Calculated properties

| Compound | Symmetry | Case | Method | Remark | Result | experiment |
|---|---|---|---|---|---|---|
| titanium gallium carbide Ti3GaC | Cmmm | neutral Ti self-interstitial, periodic cell with 30 atoms | HSE | doubtful: the average over energy may be far from the value at the Fermi level itself, and can even change the other way | density of states within about 0.4 eV of the Fermi level 0.439 states/eV per atom | - |
| yttrium antimonide Y2Sb | - | thin film exposing the (001) face, ~8 Å thick, outermost Y replaced by Lu | r²SCAN | - | density of states within about 0.2 eV of the Fermi level 0.756 states/eV per atom | - |
| Si2GeO6 | Ima2 | - | MACE-MPA-0 (machine-learned potential) | - | formation energy -2.57 eV per atom | - |
| Cd7S5Se2 | I-4m2 | neutral vacancy on the Cd sublattice (site 1 of 4), 28-atom supercell, elemental reference states | GGA-PBEsol | doubtful | formation energy 3.77 eV | - |
| Pd6Cu5Ge | Cmmm | - | GGA-PBEsol | - | density of states within about 0.4 eV of the Fermi level 0.289 states/eV per atom; shear modulus (Hill average) 45.61 GPa; Young's modulus (Hill average) 126.5 GPa; Poisson's ratio (Hill average) 0.387; longitudinal speed of sound in a polycrystal 4.774 km/s; transverse speed of sound in a polycrystal 2.052 km/s | - |
| scandium zinc silicide Sc3Zn4Si2 | P-62m | (10-10)-oriented surface, 22.2 Å thick | SOGGA | doubtful: it includes the strain energy of another functional's geometry | surface energy 1.83 J/m² | - |
| H2Ti6O13 | C2/m | neutral vacancy on the Ti sublattice (site 2 of 3), periodic cell with 42 atoms | r²SCAN | - | mean outward shift of the defect site's first shell of neighbours 0.298 Å; largest shift of a host atom 0.610 Å | - |
| gold copper fluoride AuCuF6 | R-3 | - | r²SCAN | doubtful: two programs disagree under PBEsol | lattice constant c 13.77 Å | - |
| K2AcBiSe4 | P2/m | neutral Cu interstitial, 32-atom cell, from the pure elements | r²SCAN+D3(BJ)-ATM | doubtful: it includes the strain energy of another functional's geometry | formation energy 1.61 eV | - |
| Ti3MoAl2 intermetallic | P-3m1 | (10-10)-oriented surface, 15.4 Å thick | HSE | - | work function 4.02 eV | - |
| calcium germanide Ca5Ge3 | I4/mcm | - | HSE | - | density of states within about 0.4 eV of the Fermi level 0.394 states/eV per atom | - |
| WNi5PtCu5 intermetallic | Cm | - | EAM (force field) | doubtful: it relaxed to a cell whose proportions differ from the given one's by over 8% | shear modulus (Hill average) 52.46 GPa; Young's modulus (Hill average) 142.2 GPa; highest zone-centre vibration of the computed cell 291.6 cm⁻¹; energy of mixing from WPt6Cu5 and WNi6Cu5 in the Cmmm structure -13.10 meV/atom; Poisson's ratio (Hill average) 0.355; longitudinal speed of sound in a polycrystal 4.470 km/s | - |
| PdSi2P3 | Imm2 | neutral vacancy on the P sublattice (next to 1 Pd and 3 Si), 30-atom supercell, elemental reference states | r²SCAN | - | formation energy 3.17 eV | - |
| MgSc5Ir4 intermetallic | P4/mmm | - | LDA | doubtful: it includes the strain energy of another functional's geometry | formation energy -0.87 eV per atom | - |
| Zn3AsBr2I | Pm | neutral Zn vacancy (next to 1 As and 3 Br), 28-atom cell, from the pure elements | SevenNet-l3i5 (machine-learned potential) | - | formation energy 1.43 eV | - |
| nickel platinum oxide NiPtO3 | R-3 | (11-20)-oriented surface, 10.3 Å thick | HISS | not the ground state; doubtful | electron affinity 5.77 eV | - |
| Nb4W5 intermetallic | I4/mmm | (100)-oriented surface, 4.8 Å thick | HSE | - | density of states within about 0.2 eV of the Fermi level 1.022 states/eV per atom | - |
| body-centered cubic Na | - | neutral vacancy, 32-atom supercell, elemental reference states | EAM (force field) | - | formation energy 0.30 eV | Na (bcc, Im-3m): vacancy formation energy = 0.39 eV (one of two values listed) |
| rubidium zirconium bromide Rb2ZrBr6 | - | thin film exposing the (111) face, film thickness ~12 Å, plane indexed on the ordered lattice | GGA-PBEsol | - | lattice constant a 7.503 Å; mean distance to the nearest neighbour 2.836 Å; height between the outermost atoms 9.168 Å | - |
| MoPt3 | P63/mmc | - | TM | - | density of states within about 0.4 eV of the Fermi level 0.801 states/eV per atom | - |
| Sr2CaPt8Pd intermetallic | C2/m | neutral Sr self-interstitial, periodic cell with 36 atoms | vdW-DF2 | - | density of states within about 0.4 eV of the Fermi level 0.593 states/eV per atom | - |
| TiNb5 | Cmmm | (100) surface, 6.9 Å film | r²SCAN+SOC | - | work function 4.63 eV | - |
| copper nickel zinc telluride Cu2NiZnTe4 | I-42m | substitutional Bi on the Te site, 1/16 substitution | r²SCAN+SOC | - | density of states within about 0.4 eV of the Fermi level 0.673 states/eV per atom | - |
| zirconium rhodium boride ZrRh3B | Pm-3m | - | HSE | - | computed gap between filled and empty levels 0.073 eV | - |